compound, symmetry, system, method, remark, result, experimental value
ZnGeO2, P4/nmm, -, DFT-LDA, doubtful: it includes the strain energy of another functional's geometry, energy of formation -1.26 eV per atom, -
NiAl2, P-3m1, +1% biaxial strain in the (0001) plane, MS2, doubtful, mean Fermi velocity 5.854 10⁵ m/s, -
LiInO2, I41/amd, -1% uniaxial strain along [001], DFT (PBEsol), -, "energy relative to the unstrained cell 0.209 meV/atom; uniaxial stress, positive in tension -0.615 GPa", -
Li6MgF8, Fm-3m, +2% biaxial strain in the (110) plane, PBEsol+D3(BJ), doubtful, hole mass (harmonic mean over directions) 3.085 m_e, -
rocksalt ZrC, "Fm3̄m, No. 225", -, DFT (PBE), without LO-TO splitting, top optical phonon 421 cm⁻¹, "zone-centre TO phonon = 13 THz (zone-centre optical mode, TO and LO not distinguished)"
SnSi3C4, Cm, -, r2SCAN meta-GGA, -, density of states within about 0.2 eV of the Fermi level 0.169 states/eV per atom, -
CsTiTeSe, "Pmm2, No. 25", -, r2SCAN meta-GGA, -, largest spin moment on one atom 0.865 μB, -
W₂MoSi₆, "C2/m, No. 12", -, r2SCAN+SOC, -, volume 13.4 Å³ per atom, -